[r2SCAN on HSE06 geometries] cubic boron nitride, C_B-C_B, charge -1, spin 1/2, about C1 symmetry, nucleus: B with 4 N at 1.55 to 1.61 Å, 2.65 Å from the atom with the most spin (remark: this charge is never the stable one; the sign means little, as η is near 1): ¹¹B nuclear quadrupole coupling eQV_zz/h = 0.49 MHz